Computed values

r²SCAN+U predicts that chromium(III) metaphosphate (#188) has a rate of change of the band gap with pressure of 59.4 meV/GPa, a calculated volume deformation potential of the band gap aV of -3.53 eV, a logarithmic volume derivative of the magnetic moment of 0.00 and an incompressibility K of 59.5 GPa.

DFT (r2SCAN) gives ordered Na0.5Li0.5YF4 (#63) a rate of change of the band gap with pressure of 41.2 meV/GPa, a calculated volume deformation potential of the band gap aV of -3.40 eV, a calculated direct band gap deformation potential ∂Eg,dir/∂ln V of -3.40 eV and an incompressibility K of 82.5 GPa.

DFT (r2SCAN) gives Ba8Bi4O17 (#1) a rate of change of the band gap with pressure of -1.4 meV/GPa, a calculated volume deformation potential of the band gap aV of 0.11 eV, a calculated direct band gap deformation potential ∂Eg,dir/∂ln V of 3.61 eV and an incompressibility K of 76.2 GPa.

DFT (r2SCAN) predicts that Nb2Ru3Si2 (R3m) has a rate of change of the band gap with pressure of -3.5 meV/GPa, a calculated volume deformation potential of the band gap aV of 0.84 eV, a calculated direct band gap deformation potential ∂Eg,dir/∂ln V of 1.84 eV and an incompressibility K of 237 GPa.

r²SCAN+rVV10 predicts that C8H10 (P21/c) has a rate of change of the band gap with pressure of -164 meV/GPa, a calculated volume deformation potential of the band gap aV of 1.59 eV, a calculated direct band gap deformation potential ∂Eg,dir/∂ln V of 1.62 eV and an incompressibility K of 9.7 GPa.

r²SCAN+U+rVV10 predicts that MnGe2F6 (C2/c) has a rate of change of the band gap with pressure of -405 meV/GPa, a calculated volume deformation potential of the band gap aV of 3.61 eV, a calculated direct band gap deformation potential ∂Eg,dir/∂ln V of 3.83 eV, a logarithmic volume derivative of the magnetic moment of 0.01 and an incompressibility K of 8.9 GPa.

DFT (r2SCAN) predicts that LiMo2SbO8 (#15) has a rate of change of the band gap with pressure of -16.7 meV/GPa, a calculated volume deformation potential of the band gap aV of 1.09 eV, a calculated direct band gap deformation potential ∂Eg,dir/∂ln V of 1.11 eV and an incompressibility K of 65.4 GPa.

DFT (r2SCAN) gives La4Ti3O12 (#2) a rate of change of the band gap with pressure of -9.0 meV/GPa, a calculated volume deformation potential of the band gap aV of 1.14 eV and an incompressibility K of 127 GPa.

r²SCAN+rVV10 predicts that C4H6O4Zn (#14) has a rate of change of the band gap with pressure of -144 meV/GPa, a calculated volume deformation potential of the band gap aV of 1.42 eV, a calculated direct band gap deformation potential ∂Eg,dir/∂ln V of 1.24 eV and an incompressibility K of 9.9 GPa.

DFT (r2SCAN) gives RbSb2(PO4)(SO4)2 (P-1) a rate of change of the band gap with pressure of 13.6 meV/GPa, a calculated volume deformation potential of the band gap aV of -0.36 eV, a calculated direct band gap deformation potential ∂Eg,dir/∂ln V of -0.61 eV and an incompressibility K of 26.5 GPa.

DFT (r2SCAN) gives half-Heusler LiAlGe a rate of change of the band gap with pressure of -19.3 meV/GPa, a calculated volume deformation potential of the band gap aV of 1.21 eV, a calculated direct band gap deformation potential ∂Eg,dir/∂ln V of -8.31 eV and an incompressibility K of 62.4 GPa.

DFT (r2SCAN) gives CuSc2InS4 (#63) a rate of change of the band gap with pressure of -82.4 meV/GPa, a calculated volume deformation potential of the band gap aV of 5.11 eV, a calculated direct band gap deformation potential ∂Eg,dir/∂ln V of 4.02 eV and an incompressibility K of 62.0 GPa.